First-principles data

According to HISS, the complex formed by an Al dopant on a Hf site and an O monovacancy in monoclinic hafnium(IV) oxide (#14) (O site surrounded by 4 Hf atoms averaging 2.20 Å away, m$_{tot}$(q = -1) = 0 μB, m$_{tot}$(q = -2) = 1 μB) (remark: the pair isn't bound at some charges; the host also self-traps holes; such values missed their lab check) has an emission width at 0 K (hole capture at charge -2) of 0.50 eV. At the HISS level, N on O's site in monoclinic ZrO2 (P21/c) (on the O site with 3 Zr neighbours at a mean 2.09 Å, net spin 1 μB at charge +4 and 0 μB at charge +3, in a metastable form at charge +4) (remark: it has rearranged away from the named sites; one charge is never the lowest (negative U); the spin is unsure; such values missed their lab check) shows a relaxation energy (charge +4, from the geometry of charge +3) of 1.46 eV, a Huang Rhys factor (charge +4, from the geometry of charge +3) of 29, an effective phonon energy (charge +4, along the +4/+3 configuration coordinate) of 46 meV, a relaxation energy (charge +3, from the geometry of charge +4) of 1.43 eV, a Huang Rhys factor (charge +3, from the geometry of charge +4) of 29 and an effective phonon energy (charge +3, along the +4/+3 configuration coordinate) of 44 meV. According to PW6B95-D3(BJ)//ωB97X-D3(BJ), the gas-phase ligand exchange Ir(Me-amd)(CO)2 + Zn(C2H5)2 → Ir(C2H5)(CO)2 + Zn(Me-amd)(C2H5) (Me-amd: N,N'-dimethylacetamidinate) (remark: not checked against measurements) has a reaction enthalpy at 298 K of 49.9 kJ/mol. At the rev-vdW-DF2 level, an ordered monolayer of the thiol C6H5F9S (R-SH → RS* + ½ H2, R = 1H,1H,2H,2H-perfluorohexyl) on Au(111) (clean surface) (2.75 molecules/nm², 1 per cell) (remark: not checked against measurements; without the herringbone reconstruction) shows a work function of the uncoated surface of 5.48 eV.